DFT results

1. ScHfCo2 (Fm-3m), (110) surface, 8.9 Å film: BLYP (remark: doubtful: it includes the strain energy of another functional's geometry) surface energy 1.45 J/m²
2. KI, (001)-oriented slab, around 10 angstroms thick, outermost potassium swapped out for cesium: r2SCAN+D4 ionization energy 4.97 eV